[MACE-MPA-0 (machine-learned potential)] LaCe3In2Ge4 (Amm2): bulk modulus B0 = 60 GPa
[MACE-MPA-0 (machine-learned potential)] Mg2Pd2Ga3 (C2/m): bulk modulus B0 = 76 GPa
[DFT-HSE06] Be3HgTe3S (R3m): bulk modulus B0 = 60 GPa
[DFT-PBEsol] NiPdIr4Si4 (C2/m): bulk modulus B0 = 230 GPa
[DFT-r2SCAN] chalcopyrite CuBS2: bulk modulus B0 = 123 GPa
[PET-MAD-S 1.6 (machine-learned potential)] La3Pt2Ge4 (C2/m): bulk modulus B0 = 78 GPa
[GFN1-xTB (tight binding)] ordered ZrSe0.25S1.75 (R3m): bulk modulus B0 = 26 GPa
[DFT-r2SCAN] ordered Cs2S0.5Se0.5 (R-3m): bulk modulus B0 = 14 GPa
[optB88-vdW] Sr2CuSb (I4/mmm): bulk modulus B0 = 35 GPa
[DFT-r2SCAN] Cu2In2SeS3 (C2): bulk modulus B0 = 70 GPa
[DFT-PBEsol] URe3O12 (Im-3m): bulk modulus B0 = 216 GPa
[PET-OMAD-S (machine-learned potential)] Sc8Sn3GeSe4 (R-3m): bulk modulus B0 = 72 GPa
[DFT-PBEsol] TiTaNi2Al2Si2 (Pmm2): bulk modulus B0 = 154 GPa
[MACE-MPA-0 (machine-learned potential)] FeAl6Si2 (P-62m): bulk modulus B0 = 90 GPa
[PET-OMat-S (machine-learned potential)] Pt7Cu5 (C2/m): bulk modulus B0 = 197 GPa
[PET-OMAD-S (machine-learned potential)] Rb4AuBr2Cl (P2/m): bulk modulus B0 = 14 GPa
[DFT-r2SCAN] TiRhCoSn (F-43m) (remark: not the ground state): bulk modulus B0 = 180 GPa
[MACE-MPA-0 (machine-learned potential)] Mo2AsP (Pmc21): bulk modulus B0 = 206 GPa
[PET-MAD-S 1.6+D3(BJ) (machine-learned potential)] YCuSTe (P21/c): bulk modulus B0 = 71 GPa
[PET-OMat-S (machine-learned potential)] Pd3AuIn (Cmcm): bulk modulus B0 = 127 GPa
[MACE-MPA-0 (machine-learned potential)] Zr3Re8Al (P3m1): bulk modulus B0 = 262 GPa
[MACE-MPA-0 (machine-learned potential)] KIrTeSe (C2/m): bulk modulus B0 = 47 GPa
[SevenNet-0+D3(BJ) (machine-learned potential)] Sc2Se3 (R-3m): bulk modulus B0 = 38 GPa
[revPBE0] ordered Mg0.5Hg0.5O (R-3m): bulk modulus B0 = 96 GPa
[N12] inverse perovskite Ba3PbO: bulk modulus B0 = 36 GPa
[PET-MAD-S 1.6 (machine-learned potential)] Sc4CSn2 (I4/mmm): bulk modulus B0 = 78 GPa
[HISS] ZrPtNi4 (F-43m): bulk modulus B0 = 225 GPa
[PET-OMat-S (machine-learned potential)] Fe6Pt5Ni (Immm): bulk modulus B0 = 182 GPa
[PET-MAD-S 1.6+D3(BJ) (machine-learned potential)] ordered WS1.5Te0.5 (R3m): bulk modulus B0 = 57 GPa
[DFT-PBEsol] Co3Pd2Ni3 (P3m1): bulk modulus B0 = 221 GPa
[PET-MAD-S 1.6 (machine-learned potential)] BaSrAl4Ge4 (Cmmm) (remark: doubtful: it relaxed to a cell whose proportions differ from the given one's by over 8%): bulk modulus B0 = 48 GPa
[MACE-MPA-0 (machine-learned potential)] Ca3Cu7Mg2 (R-3m): bulk modulus B0 = 56 GPa